Simulation summary

According to DFT-HSE06, TaPt (space group #129) has a lowest ω_opt(Γ) (< 0 if imaginary) of 118.2 cm-1. According to DFT-PBEsol, Ir2MnAl (space group #123) has a lowest ω_opt(Γ) (< 0 if imaginary) of 110.4 cm-1.